DFT results

VWSe4 (P-6m2)
functional: r2SCAN+rVV10
bulk elastic modulus: 47 GPa